Task: estimate the DFT (r2SCAN) result for a Ga atom (bonded to 4 O; 3.61 Å from the defect) at an O vacancy (charge +2; the missing O was bonded to 2 Ga and 1 Zn; nearest metals Ga at 1.6 Å, Ga at 2.4 Å, Zn at 2.8 Å, Ga at 3.4 Å and Ga at 3.6 Å) in gallium zinc oxide (amorphous, 5 Ga per 1 Zn) (remark: not checked against measurements; a learned potential made the glass; without the cell's charged background, about 0.2 eV higher per unit of positive charge; with the core hole its sign may differ).
Answer: Ga 1s binding energy shift in the initial-state approximation, relative to the Ga mean in the pristine film -0.24 eV and initial-state Ga 1s core-level shift (CLS) from the same atom's binding energy in the pristine structure 0.05 eV

Task: estimate the DFT (r2SCAN) result for a Ga atom (bonded to 5 O; 3.50 Å from the defect) at an O vacancy holding one H (charge -1; as H on metal; the missing O was bonded to 2 Ga and 2 Zn; nearest metals Ga at 1.6 Å, Ga at 2.1 Å, Zn at 2.4 Å, Zn at 3.3 Å and Zn at 3.4 Å) in gallium zinc oxide (amorphous, 2 Ga per 1 Zn) (remark: not checked against measurements; a learned potential made the glass; metals trap two of the electrons; includes a lasting rearrangement of the glass; without the cell's charged background, about 0.2 eV higher per unit of positive charge; with the core hole its sign may differ).
Answer: Ga 1s binding energy shift in the initial-state approximation, relative to the Ga mean in the pristine film -0.34 eV and initial-state Ga 1s core-level shift (CLS) from the same atom's binding energy in the pristine structure 0.00 eV

Task: estimate the DFT (r2SCAN) result for a Ga atom (bonded to 4 O; 3.67 Å from the defect) at an O vacancy (charge 0; the missing O was bonded to 1 In and 2 Ga; nearest metals In at 1.4 Å, Ga at 1.5 Å, Ga at 2.5 Å, In at 3.4 Å and Ga at 3.6 Å) in indium gallium oxide (amorphous, 1 In per 5 Ga) (remark: not checked against measurements; a learned potential made the glass; with the core hole its sign may differ).
Answer: Ga 1s binding energy shift in the initial-state approximation, relative to the Ga mean in the pristine film -0.35 eV and initial-state Ga 1s core-level shift (CLS) from the same atom's binding energy in the pristine structure 0.10 eV